Computed values

According to vdW-DF-cx, InCuO (space group P2/c) has a calculated energy gap of 0.00 eV.